First-principles data

Ga4 Ir1 Rh3 Sr2 (P$\bar{4}$m2, tetragonal) / r2SCAN meta-GGA / interband ε2 (0.5 eV) 68 / interband ε2 (0.75 eV) 46 / interband ε2 (1 eV) 33 / interband ε2 (1.25 eV) 32 / interband ε2 (1.5 eV) 28 / interband ε2 (2 eV) 18
Zr2RhCu (Amm2) / r2SCAN meta-GGA / interband ε2 (3 eV) 16 / interband ε2 (5 eV) 9.2
Al7 Ge1 Sr2 (P4mm, tetragonal) / r2SCAN meta-GGA / interband ε2 (0.5 eV) 35 / interband ε2 (0.75 eV) 20 / interband ε2 (1 eV) 21 / interband ε2 (1.25 eV) 23 / interband ε2 (1.5 eV) 24 / interband ε2 (2 eV) 29
BaPdZn2 (R3m) / r2SCAN meta-GGA / interband ε2 (3 eV) 5.3 / interband ε2 (5 eV) 3.5
B31 MnP / r2SCAN meta-GGA / interband ε2 (3 eV) 14 / interband ε2 (5 eV) 14
Cd1 Ge2 Tm2 (P4/mbm, tetragonal) / r2SCAN meta-GGA / interband ε2 (3 eV) 20 / interband ε2 (5 eV) 8.9
Ca2 Ge3 Hf1 Ir4 (P$\bar{4}$m2, tetragonal) / r2SCAN meta-GGA / interband ε2 (0.5 eV) 46 / interband ε2 (0.75 eV) 29 / interband ε2 (1 eV) 19 / interband ε2 (1.25 eV) 21 / interband ε2 (1.5 eV) 20 / interband ε2 (2 eV) 16
Ag1 Pd12 Sn3 (P4/mmm, tetragonal) / r2SCAN meta-GGA / interband ε2 (3 eV) 11 / interband ε2 (5 eV) 5.6
ScCu2Ga2 (P4/nmm) / r2SCAN meta-GGA / interband ε2 (3 eV) 17 / interband ε2 (5 eV) 6.3
Hf1 Ir1 Ni1 Zr1 (F$\bar{4}$3m, cubic) / r2SCAN meta-GGA / interband ε2 (3 eV) 15 / interband ε2 (5 eV) 12
In1 Mg2 Ni2 (C2/c, monoclinic) / r2SCAN meta-GGA / interband ε2 (3 eV) 15 / interband ε2 (5 eV) 4.8
As2 Si2 Ta1 Zr1 (P4mm, tetragonal) / r2SCAN meta-GGA / interband ε2 (3 eV) 25 / interband ε2 (5 eV) 17